Q: What does DD-RSH-CAM give for a C atom occupying a N lattice site (C_N) in alpha-trisilicon tetranitride (at the 2a Wyckoff position with 3 Si nearest neighbours, average distance 1.73 Å)?
A: The shortest C–N bond length, q = +1 is 1.65 angstrom, the displacement of C from the lattice site in charge state +1 is 0.60 angstrom, the shortest C–Si bond length, q = 0 is 1.81 angstrom, the displacement of C from the lattice site in charge state 0 is 0.01 angstrom, the shortest C–Si bond length, q = -1 is 1.74 angstrom and the displacement of C from the lattice site in charge state -1 is 0.01 angstrom.

Q: What does RPBE//r2SCAN+rVV10 give for the reaction O-SiMe3* + [AlMe2(OiPr)]2 → O-Al2Me3(OiPr)2* + SiMe4 (inhibitor's displacement; following O-H* + SiMe3(NMe2) → O-SiMe3* + HNMe2; the grafted Si is bonded to one O of the surface) on OH-terminated α-cristobalite SiO2(101), 4.9 single SiOH/nm² (1.63 nm² supercell) (remark: not checked against measurements)?
A: The adsorption energy of the reactant before it reacts (negative values mean binding) is 0.50 eV, the energy of reaction between isolated reactants and isolated products is -0.19 eV, the E(separated products, best site found) − E(separated reactants) is -0.36 eV, the energy of the adsorbed products relative to the separated reactants, before desorption is 0.09 eV and the desorption energy of the volatile product is -0.28 eV.

Task: estimate the HSE06 at r2SCAN's lattice result for a C atom occupying an O lattice site (C_O) in bixbyite diindium trioxide (charge +2, C1 symmetry, local vibrational mode: the 3rd highest of 3) (remark: its lab check passed, but had no case like this).
Answer: harmonic vibrational wavenumber 859 cm^-1

Task: estimate the DD-RSH-CAM result for a Ce atom occupying a Zn lattice site (Ce_Zn) in zinc monoxide (ZnO).
Answer: shortest Ce–O bond length, q = +2 2.07 angstrom, displacement of Ce from the lattice site in charge state +2 0.10 angstrom, shortest Ce–O bond length, q = +1 2.19 angstrom and displacement of Ce from the lattice site in charge state +1 0.04 angstrom

Task: estimate the r2SCAN+rVV10//rev-vdW-DF2 result for cleavage of chlorine from surface-bound AlHCl, with AlH and Cl both staying adsorbed, on θ-CuAl2(001) terminated by aluminum (remark: the same calculation in rev-vdW-DF2 missed its lab check).
Answer: forward barrier Ea,fwd, referenced to the adsorbed reactant 0.53 eV

Task: estimate the binary-encounter-Bethe (BEB) theory on Hartree-Fock orbitals with an ωB97M-V threshold result for gaseous CFBr2 (name: dibromofluoromethyl radical) (remark: not checked against measurements).
Answer: 70 eV total electron ionisation (EI) cross-section 9.84 Å², 100 eV total electron ionisation (EI) cross-section 9.56 Å², 200 eV total electron ionisation (EI) cross-section 7.57 Å², 500 eV total electron ionisation (EI) cross-section 4.45 Å² and 1000 eV total electron ionisation (EI) cross-section 2.70 Å²

Task: estimate the HSE06 at r2SCAN's lattice result for substitutional Al paired with the H interstitial (Al_Si–H_i) in elemental silicon (Si) (charge 0, Cs symmetry, local vibrational mode: the highest of 2, mainly a stretch of Si-H) (remark: rough, as the stretch pulls hard on its neighbours).
Answer: ω_harm (64-site cell, 1 k-point) 2183 cm^-1

Q: What does harmonic transition-state theory on optB88-vdW//rev-vdW-DF2 give for the reaction COOH* → CO2* + H* on N/Ti-terminated TiN(100) (remark: the same calculation in rev-vdW-DF2 missed its lab check on barriers)?
A: The 200 °C forward rate constant, log10(k/s⁻¹) is 1.4, the 300 °C forward rate constant, log10(k/s⁻¹) is 3.2, the 400 °C forward rate constant, log10(k/s⁻¹) is 4.5 and the log10 of the reverse rate constant in s⁻¹ at 300 °C, per site at unit coverages is 2.7.